Simulation summary

Q: What does PBEsol give for a neutral Mg interstitial in Mg3La3Ir2Au (P31m) (27-atom cell)?
A: The density of states within about 0.4 eV of the Fermi energy is 0.633 states/eV per atom.